First-principles data

r2SCAN molecular dynamics run on pristine Co(0001), recoil ejection of Co from the surface, Co recoil of 8.514 eV, one trajectory, polar 50° from the outward normal, azimuth random among open directions, the Co being the highest atom with 9 bonds to surface Co atoms, 0.63 nm² cell, 0 K finished: outward z-displacement of Co at time 15.34 fs = 0.51 Å, outward z-displacement of Co at time 31.28 fs = 1.06 Å, outward z-displacement of Co at time 43.98 fs = 1.53 Å, outward z-displacement of Co at time 57.28 fs = 2.01 Å, outward z-displacement of Co at time 74.25 fs = 2.54 Å, outward z-displacement of Co at time 93.28 fs = 3.03 Å